Simulation summary

crystal; functional; remark; result; expt.
P63/mmc VP(10-10) on C2/m In2Si2O7(110); r2SCAN+rVV10 with HSE06 band edges; this method failed a lab check: a barrier's change between two metals on one substrate; "electron barrier height 0.658 eV; hole barrier height 4.12 eV"; -
fcc Au (100)/α-SrBr2 (001) Schottky contact; r2SCAN+rVV10 with HSE06 band edges; this method failed a lab check: a barrier's change between two metals on one substrate; "electron barrier height 2.91 eV; hole barrier height 2.60 eV"; -
cubic ScAl3 (110)/cubic antiperovskite Ca3PN (110) Schottky contact; r2SCAN+rVV10 with HSE06 band edges; this method failed a lab check: a barrier's change between two metals on one substrate; "electron barrier height 0.534 eV; hole barrier height 1.08 eV"; -
fcc Au (111)/tetragonal CaMoO4 (112) Schottky contact; r2SCAN+rVV10 with HSE06 band edges; this method failed a lab check: a barrier's change between two metals on one substrate; "electron barrier height 1.35 eV; hole barrier height 3.47 eV"; -
rhombohedral SrSn2As2 (0001)/orthorhombic Si2N2O (100) Schottky contact; r2SCAN+rVV10 with HSE06 band edges; this method failed a lab check: a barrier's change between two metals on one substrate; "electron barrier height 3.31 eV; hole barrier height 3.34 eV"; -
bcc Nb (100)/orthorhombic Si2N2O (010) Schottky contact, fit 4; r2SCAN+rVV10 with HSE06 band edges; this method failed a lab check: a barrier's change between two metals on one substrate; "electron barrier height 3.75 eV; hole barrier height 2.90 eV"; -
cubic NbN (100)/hexagonal CaTa4O11 (10-12) Schottky contact; r2SCAN+rVV10 with HSE06 band edges; this method failed a lab check: a barrier's change between two metals on one substrate; "electron barrier height 1.05 eV; hole barrier height 3.90 eV"; -
RhSi/InAlP2 (110) interface; r2SCAN with HSE06 band edges; "this method failed a lab check: a barrier's change between two contacts on one III–V crystal; this method failed a lab check: a barrier's change between two nitrides or other such compounds on Si or Ge"; "electron barrier height 1.14 eV; hole barrier height 1.10 eV"; -
Pnma NiGe(001) on Pca21 CoAsS(010); r2SCAN+rVV10 with HSE06 band edges; this method failed a lab check: a barrier's change between two metals on one substrate; "electron barrier height 0.754 eV; hole barrier height 1.03 eV"; -
δ-Ni2Si (001)/orthorhombic K2S3 (010) Schottky contact, fit 3; r2SCAN+rVV10 with HSE06 band edges; this method failed a lab check: a barrier's change between two metals on one substrate; "electron barrier height 1.07 eV; hole barrier height 1.30 eV"; -
fcc Pd (110)/cubic CuCl (110) Schottky contact; r2SCAN+rVV10 with HSE06 band edges; this method failed a lab check: a barrier's change between two metals on one substrate; "electron barrier height 1.46 eV; hole barrier height 0.902 eV"; -
As (0001)/WSSe monolayer (Se side down); r2SCAN+rVV10 with HSE06 band edges; this method failed a lab check: a barrier's change between two contacts, against spectra; "electron barrier height 0.968 eV; hole barrier height 0.962 eV"; -
AlB2-type YSi2 (11-20)/orthorhombic Ag3PSe4 (010) Schottky contact; r2SCAN+rVV10 with HSE06 band edges; this method failed a lab check: a barrier's change between two metals on one substrate; "electron barrier height 0.667 eV; hole barrier height 0.661 eV"; -
bcc Nb (100)/tetragonal BaSe3 (001) Schottky contact; r2SCAN+rVV10 with HSE06 band edges; this method failed a lab check: a barrier's change between two metals on one substrate; "electron barrier height 1.41 eV; hole barrier height 0.450 eV"; -
Yb/BAs (110) interface; r2SCAN with HSE06 band edges; "this method failed a lab check: a barrier's change between two contacts on one III–V crystal; this method failed a lab check: a barrier's change between two nitrides or other such compounds on Si or Ge"; "electron barrier height 1.38 eV; hole barrier height 0.381 eV"; -
Mo(110) on ZnO(11−20) (wurtzite structure); r2SCAN+rVV10 with HSE06 band edges; -; electron barrier height -0.451 eV; -
hexagonal NbSe2 (0001)/Ruddlesden-Popper Ba2ZrS4 (001) Schottky contact; r2SCAN+rVV10 with HSE06 band edges; this method failed a lab check: a barrier's change between two metals on one substrate; "electron barrier height 0.898 eV; hole barrier height 0.464 eV"; -
cubic TiN (100)/half-Heusler DyNiSb (100) Schottky contact; r2SCAN+rVV10 with HSE06 band edges; "this method failed a lab check: a barrier's change between two metals on one substrate; 4f levels left out"; "electron barrier height 0.171 eV; hole barrier height 0.261 eV"; -
In (101)/GaSe monolayer; r2SCAN+rVV10 with HSE06 band edges; this method failed a lab check: a barrier's change between two contacts, against spectra; "electron barrier height 0.601 eV; hole barrier height 2.39 eV"; -
cubic TiC (100)/cubic BN (110) Schottky contact; r2SCAN+rVV10 with HSE06 band edges; this method failed a lab check: a barrier's change between two metals on one substrate; "electron barrier height 2.28 eV; hole barrier height 3.51 eV"; -
TiN (001)/ZrO2 (100) (polar orthorhombic hafnia type); r2SCAN+rVV10 with HSE06 band edges; -; electron barrier height 1.30 eV; TiN on ZrO2: Schottky barrier for electrons 2 eV (film, in ZrO2/SrO/ZrO2 capacitor stack, approximate, internal photoemission)
P63/mmc Zr(10-11) on F-43m ScNiSb(100); r2SCAN+rVV10 with HSE06 band edges; this method failed a lab check: a barrier's change between two metals on one substrate; "electron barrier height 0.187 eV; hole barrier height 0.173 eV"; -
rhombohedral As (0001)/orthorhombic SrZnO2 (001) Schottky contact; r2SCAN+rVV10 with HSE06 band edges; this method failed a lab check: a barrier's change between two metals on one substrate; "electron barrier height 1.82 eV; hole barrier height 2.04 eV"; -
cubic TiRu (110)/cubic NaF (100) Schottky contact, fit 2; r2SCAN+rVV10 with HSE06 band edges; this method failed a lab check: a barrier's change between two metals on one substrate; "electron barrier height 2.15 eV; hole barrier height 6.69 eV"; -
Ni (111)/PtS2 monolayer; r2SCAN+rVV10 with HSE06 band edges; this method failed a lab check: a barrier's change between two contacts, against spectra; "electron barrier height 1.23 eV; hole barrier height 1.42 eV"; -
hexagonal LiPd (10-10)/orthorhombic Ba2ZnAs2 (110) Schottky contact; r2SCAN+rVV10 with HSE06 band edges; this method failed a lab check: a barrier's change between two metals on one substrate; "electron barrier height 0.342 eV; hole barrier height 0.775 eV"; -
TiN (110)/WS2 monolayer; r2SCAN+rVV10 with HSE06 band edges; this method failed a lab check: a barrier's change between two contacts, against spectra; "electron barrier height 0.318 eV; hole barrier height 1.75 eV"; -
cubic TaIr3 (110)/C-type Dy2O3 (110) Schottky contact; r2SCAN+rVV10 with HSE06 band edges; "this method failed a lab check: a barrier's change between two metals on one substrate; 4f levels left out"; "electron barrier height 1.51 eV; hole barrier height 3.98 eV"; -
hexagonal Zr5Si3 (0001)/trigonal Pr2O3 (0001) Schottky contact; r2SCAN+rVV10 with HSE06 band edges; "this method failed a lab check: a barrier's change between two metals on one substrate; 4f levels left out"; "electron barrier height 1.68 eV; hole barrier height 3.52 eV"; -
orthorhombic Pd2B (010)/orthorhombic YF3 (010) Schottky contact, fit 2; r2SCAN+rVV10 with HSE06 band edges; this method failed a lab check: a barrier's change between two metals on one substrate; "electron barrier height 3.70 eV; hole barrier height 6.62 eV"; -
Mo (110)/ZrO2 (110) (polar orthorhombic hafnia type); r2SCAN+rVV10 with HSE06 band edges; -; electron barrier height 1.58 eV; -
P6/mmm ThNi2(10-10) on Pm-3m CsPbF3(110), fit 2; r2SCAN+rVV10 with HSE06 band edges; this method failed a lab check: a barrier's change between two metals on one substrate; "electron barrier height 1.84 eV; hole barrier height 0.917 eV"; -